r²SCAN+rVV10 run on SnS₂ [P3̄m1], cleavage fracture on (0001) planes, 1T polytype, cut between atomic planes 3.03 Å apart, with S outermost on both sides finished: traction (at a rigid opening of 1.05 Å) = 1.18 GPa, traction (at a rigid opening of 1.4 Å) = 0.95 GPa, traction (at a rigid opening of 1.9 Å) = 0.65 GPa, traction (at a rigid opening of 2.6 Å) = 0.37 GPa, traction (at a rigid opening of 3.6 Å) = 0.21 GPa
r2SCAN meta-GGA run on Zr impurity at the bcc-Mo Σ11(113)[11̄0] STGB, substituting for Mo 1.3 Å from the boundary plane, one solute atom per 0.99 nm² (remark: this method missed its lab check) finished: segregation energy from a substitutional site in bulk Mo (negative if bound) = -0.31 eV
r2SCAN meta-GGA run on interstitial H near the HfO₂–GaAs(001) interface (Ga-terminated GaAs), 2.5 Å into the GaAs from interface 2, the lower cation-terminated (001) face of GaAs against HfO2, bonded to 1 As at charge +1, bonded to 1 Ga at charge -1 (remark: one site in one model; a metastable level in HSE06; the same calculation in HSE06 missed its lab check) finished: transition level above valence band of GaAs (0/-1) = 0.11 eV
r²SCAN on HSE06 geometries run on wurtzite GaN [P63mc], Ca on Ga's site next to Mn on Ga's site, charge -1, spin 2, about Cs symmetry finished: net spin on all the Ca atoms = 0.00 electrons, net spin on all the Ga atoms = 0.12 electrons, net spin on all the Mn atoms = 3.68 electrons, net spin on all the N atoms = 0.19 electrons
rev-vdW-DF2 run on α-cristobalite SiO2(101) with 4.9 single silanols per nm², band of the O-H stretch of weakly hydrogen-bonded OH bonded to Si (one mode per cell) at the reacting site after the step Si-O-H* + HfCl4 → Si-O-HfCl3* + HCl (earlier: SiCl4 binds at O-H and loses Cl as HCl, then H2O replaces the grafted group's Cl with OH, releasing HCl (three times)), 1.6 nm² cell (remark: the product may have lower forms) finished: mean length of the stretching bonds = 0.985 Å
r2SCAN meta-GGA run on NiSi [Pnma], F-O pair (F off-centre on a vacant Si site and O off-centre on a vacant Ni site), MnP type structure, 96-site supercell, 4.47 Å apart, on lattice sites 4.04 Å apart, sharing no host neighbours, F beside 3 Ni, O beside 3 Si finished: shortest O-Si distance = 1.74 Å, displacement of O off the lattice site = 1.15 Å
HSE06 on r²SCAN geometries run on indium gallium oxide (amorphous, 2 In per 1 Ga), O atom (bonded to 2 In and 1 Ga; 3.00 Å from the defect) at interstitial H (charge -1; as H on metal; nearest metals In at 1.8 Å, In at 2.0 Å, Ga at 2.7 Å, In at 3.5 Å and In at 3.6 Å) (remark: such values missed their lab check; a learned potential made the glass; usually not the lowest form at this charge; includes a lasting rearrangement of the glass) finished: quadrupole coupling C_Q of ¹⁷O = 5.01 MHz
PBEsol ΔSCF on r²SCAN+rVV10 geometries run on amorphous HfO2 with 6.7 OH per nm², surface O atom (bonded to Hf, and to Al of the adsorbate; 0.1 Å below the adsorbate-free surface's top heavy atom) beside the adsorbed product of the step O-H* + AlMe2(OiPr) → O-AlMe(OiPr)* + CH4, coverage 0.84 per nm² (remark: its lab check passed, but had no case like this; one small patch, and a learned potential made the glass; the product may have lower forms) finished: core-level O 1s binding energy (from the vacuum level of the adsorbate-free surface, calibrated to one measured line) = 534.35 eV, core-level O 1s binding-energy shift (relative to the substrate's own line) = -0.16 eV
rev-vdW-DF2 run on hydroxylated α-Al₂O₃(0001) slab bearing 15.3 bridging OH per square nanometer of surface, band of the O-H stretch of weakly hydrogen-bonded OH bonded to two Al (2 modes per cell) at the reacting site before the step O-H* + O-HfCl3* → (O)2HfCl2* + HCl (earlier: HfCl4 binds at O-H and loses Cl as HCl), 1.4 nm² cell (remark: such values missed their lab check in r2SCAN+rVV10) finished: harmonic wavenumber (intensity-weighted mean) = 3581 cm-1
r2SCAN meta-GGA run on SiC [F4̄3m], B_C at the Si-core Lomer edge dislocation, Burgers vector 1/2⟨110⟩, line along ⟨110⟩, glide plane (001), core structure: 5/7 ring, one defect per 12.3 Å of line (remark: this method missed its lab check in Si; the crystal between the cell's cores is strongly sheared) finished: binding energy to the dislocation (positive if they attract, Fermi level 0.34 eV above the valence band) = 1.95 eV, binding energy to the dislocation (positive if they attract, Fermi level 1.66 eV above the valence band) = 1.63 eV
PBEsol ΔSCF on r²SCAN+rVV10 geometries run on bare Cu(111), surface Cu atom (bonded to 9 Cu, and to Br of the adsorbate; level with the adsorbate-free surface's top heavy atom; one of 3 alike) beside reacted SiH2Br2 (split into BrH2Si (on Cu) and Br (on Cu)), coverage 1.14 per nm² (remark: its lab check passed, but had no case like this; other products may be lower) finished: core-level Cu 2p3/2 binding energy (from the Fermi level, calibrated to one measured line) = 932.60 eV, core-level Cu 2p3/2 binding-energy shift (relative to the substrate's own line) = -0.21 eV
r2SCAN meta-GGA run on amorphous In-Ga-Zn oxide (In:Ga:Zn = 3:1:1), Zn atom (bonded to 4 O; 2.72 Å from the defect) at an O vacancy holding two H (charge 0; as two H on metals; the missing O was bonded to 2 In and 1 Ga; nearest metals In at 1.8 Å, Ga at 2.0 Å, In at 2.9 Å, Zn at 3.1 Å and In at 3.3 Å) (remark: not checked against measurements; a learned potential made the glass; includes a lasting rearrangement of the glass; with the core hole its sign may differ) finished: initial-state Zn 1s binding-energy shift (relative to its element's mean in the defect-free film) = -0.28 eV, initial-state Zn 1s binding-energy shift (relative to the same atom without the defect) = 0.20 eV
optB86b-vdW on r²SCAN geometries run on Ag [Fm-3m], W migration by the vacancy mechanism, on Ag's site, paired with a vacancy of Ag finished: magnetic moment of W (in the lowest state) = 1.14 μB
r2SCAN meta-GGA run on tin at the coherent interface between Ir(111) and Ru(0001), one solute atom per 0.77 nm², matched at 1:1 surface cells, rotated by 0°, Ru strained by 0.5% and 0.5% (remark: this method missed its lab check; an idealized interface, with no sites tried inside the Ru; the conductor would break within itself first) finished: Rice-Wang change in the work of separation per solute atom (negative if embrittling) (solute on the Ru fracture surface) = -1.74 eV, change in the work of separation per area (solute on the Ru fracture surface) = -0.36 J/m²
HSE06-D3(BJ)//r²SCAN+rVV10 run on PbF₂ bulk [Fm-3m], etch reaction PbF2(s) + HNMe2(g) → PbF(NMe2)(g) + HF(g) (remark: only r2SCAN+rVV10 has a lab check's verdict) finished: overall reaction energy per atom removed = 3.12 eV
LDA on r²SCAN+rVV10 geometries run on Pd(001)/w-Al₀.₆₇Sc₀.₃₃N(0001)/Pd(001) capacitor in short circuit, 8 cation planes thick, ordered alloy with zigzag chains of the rarer cation, fcc Pd strained to fit the film, abrupt single-domain model (remark: the same calculation in r2SCAN+rVV10 missed its lab check; the electrode is strained by up to 6.7%; an electrode reconstructed; includes any change in the interface's bonding) finished: change in the electron barrier on polarization switching (pointing away from the electrode minus toward it) = 0.51 eV